Simulation summary

BH3* + Cl* → BH2* + HCl* over Mo(110) at an Cl precoverage of 5.3 per nm², simulation cell of 1.12 nm² in the surface plane by optB88-vdW//rev-vdW-DF2 (remark: the same calculation in rev-vdW-DF2 missed its lab check on clean surfaces' barriers; the layer rearranges into a higher form than its reference, and a lower one may exist; an adsorbed state may be short-lived) → reverse activation barrier from the separately adsorbed products 0.52 eV